Computed values

crystal & system & theory & remark & decadic logarithm of the ZPVE-corrected rate constant of the reverse reaction in s⁻¹ at 125 °C & decadic logarithm of the ZPVE-corrected rate constant of the reverse reaction in s⁻¹ at 400 °C \\
\hline
oxygen vacancy (V_O) close to the interface between amorphous SiO$_2$ and amorphous InGaZnO$_4$ (model 2) & 5.4 Å into the amorphous SiO2 from interface 1, total charge +1, reaction: Si-H-Si → Si-Si + H on a nearby anion & r²SCAN + transition-state theory with a kT/h prefactor & one path at one site in one model; the products have a lower arrangement; not checked against measurements & -5.8 & 2.1 \\
Ga dangling bond (back-bonds to two As and one O) near Al$_2$O$_3$ on In$_{0.5}$Ga$_{0.5}$As(001) with a cation-terminated surface & 0.5 Å into the In0.5Ga0.5As from interface 2, the lower cation-terminated (001) face of In0.5Ga0.5As against Al2O3, total charge 0, reaction: among the atoms of Ga• + HF, a step that breaks In-As, In-F, Al-O and O-H and forms Ga-F, In-H and Al-F & HISS + transition-state theory with a kT/h prefactor & one path at one site in one model; a more direct path may be much lower; the products have a lower arrangement; not checked against measurements & 9.0 & 10.8 \\
oxygen atom at a regular site near the amorphous Al$_2$O$_3$/amorphous InGaZn$_4$O$_7$ interface & 3.0 Å into the amorphous Al2O3 from interface 2, total charge +1, reaction: O-H → H on another O, sought towards the channel's middle & HISS + transition-state theory with a kT/h prefactor & one path at one site in one model; not checked against measurements & 1.1 & 6.1 \\
near-interfacial V_O in an amorphous ZrO$_2$/SiO$_2$ bilayer, both layers amorphous & 2.0 Å into the amorphous ZrO2 from interface 1, total charge +1, reaction: H in the O vacancy → the vacancy + H on a nearby anion & HISS + transition-state theory with a kT/h prefactor & one path at one site in one model; the products have a lower arrangement; not checked against measurements & 7.8 & 10.1 \\
N vacancy in the near-interface region of Si$_3$N$_4$ on polar-face GaN & 3.4 Å into the amorphous Si3N4 from interface 1, the Ga face, (0001), of GaN against Si3N4, total charge +2, reaction: H in the N vacancy → the vacancy + H on a nearby anion & r²SCAN + transition-state theory with a kT/h prefactor & one path at one site in one model; not checked against measurements & -7.2 & 1.3 \\
•Ga≡As3 defect near the HfO$_2$/GaAs(110) interface & 1.0 Å into the GaAs from interface 1, the upper (110) face of GaAs against HfO2, total charge 0, reaction: Ga• + H2 → Ga-H + H & r²SCAN+rVV10 + transition-state theory with a kT/h prefactor & one path at one site in one model; the H2 is bound to the site; the released atom ends up bonded, not free; the products have a lower arrangement; not checked against measurements & 8.8 & 10.7 \\
a Si dangling bond (backed by two N and one O) near the interface of Si4O5N2 on Si(001) & 1.9 Å into the amorphous Si4O5N2 from interface 1, total charge 0, reaction: Si• + H2O → Si-OH + H & LC-ωPBE + transition-state theory with a kT/h prefactor & one path at one site in one model; an end point may not be fully relaxed; more than one step, with one saddle converged; not checked against measurements & 0.0 & 5.5 \\
interface-adjacent O vacancy for o-Hf$_{0.5}$Zr$_{0.5}$O$_2$(100) on a-SiO$_2$ & 5.0 Å into the amorphous SiO2 from interface 1, total charge +1, reaction: Si-H-Si → Si-Si + H on a nearby anion & HSE06 + transition-state theory with a kT/h prefactor & one path at one site in one model; the end differs between HSE06 and r2SCAN; not checked against measurements & 7.7 & 10.0 \\
Si dangling bond back-bonded to three O atoms near the interface of SiO$_2$ on Si$_{0.75}$Ge$_{0.25}$(110) strained to Si & 4.3 Å into the amorphous SiO2 from interface 2, total charge 0, reaction: Si• + NH3 → Si-NH2 + H & LC-ωPBE + transition-state theory with a kT/h prefactor & one path at one site in one model; the bonds that change differ from those named; an end point may not be fully relaxed; the products have a lower arrangement; not checked against measurements & 6.0 & 9.1 \\
oxygen atom at a regular site near the amorphous HfO$_2$/amorphous InGa$_3$Zn$_2$O$_8$ interface & 0.9 Å into the amorphous HfO2 from interface 2, total charge +1, reaction: O-H → H on another O, sought towards the channel's middle & HSE06 + transition-state theory with a kT/h prefactor & one path at one site in one model; not checked against measurements & 5.5 & 8.8 \\
Si_3≡C• defect near the interface of SiO$_2$ on the polar faces of 4H-SiC & 0.8 Å into the 4H-SiC from interface 2, the C face, (000-1), of 4H-SiC against SiO2, total charge 0, reaction: C-H + H2O → C-OH + H2 & HISS + transition-state theory with a kT/h prefactor & one path at one site in one model; an end point may not be fully relaxed; not checked against measurements & -40.2 & -18.3 \\
near-interfacial V_O in an amorphous HfO$_2$/In$_3$GaZn$_2$O$_8$ bilayer, both layers amorphous & 1.2 Å into the amorphous HfO2 from interface 2, total charge +1, reaction: H in the O vacancy → the vacancy + H on a nearby anion & HSE06 + transition-state theory with a kT/h prefactor & one path at one site in one model; the products have a lower arrangement; not checked against measurements & 9.2 & 11.0 \\
a Ga dangling bond (backed by three N) near the interface of Al2O3 on Al0.25Ga0.75N(0001) & 0.9 Å into the Al0.25Ga0.75N from interface 1, the Ga face, (0001), of Al0.25Ga0.75N against Al2O3, total charge 0, reaction: Ga• + NH3 → Ga-NH2 + H & r²SCAN + transition-state theory with a kT/h prefactor & one path at one site in one model; the released atom ends up bonded, not free; not checked against measurements & 8.1 & 10.3 \\
Si dangling bond with two Ge back bonds and one O back bond near the interface between a HfO$_2$/SiO$_2$ stack and Si$_{0.75}$Ge$_{0.25}$(001) strained to the Si lattice constant & 0.4 Å into the Si0.75Ge0.25 from interface 4, the lower (001) face of Si0.75Ge0.25 against SiO2, total charge 0, reaction: among the atoms of Si-H + HCl, a step that breaks Si-H, O-H and Hf-Cl and forms Si-Cl and H-H & r²SCAN+rVV10 + transition-state theory with a kT/h prefactor & one path at one site in one model; a more direct path may be much lower; the products have a lower arrangement; not checked against measurements & 1.5 & 6.4 \\
unsaturated bond on a Ge atom bonded to three other Ge atoms, close to the interface of Al$_2$O$_3$ on Ge(001) & 0.7 Å into the Ge from interface 1, the upper (001) face of Ge against Al2O3, total charge +1, reaction: among the atoms of Ge-H + H in a bond of the channel, a step that breaks Ge-Ge, Ge-H, Ge-O and Ge-H and forms Ge-Ge, Ge-O and O-H & r²SCAN + transition-state theory with a kT/h prefactor & one path at one site in one model; a more direct path may be much lower; more than one step, with one saddle converged; not checked against measurements & -7.3 & 1.2 \\
Si(001)/SiO$_2$ interface & Si dangling bond (backed by three Si, a model of the Pb1 centre) near the interface, 0.6 Å into the Si from interface 2, total charge 0, reaction: Si-H + H2O → Si-OH + H2 & RPBE + transition-state theory with a kT/h prefactor & one path at one site in one model; the products have a lower arrangement; not checked against measurements & -5.1 & 2.5 \\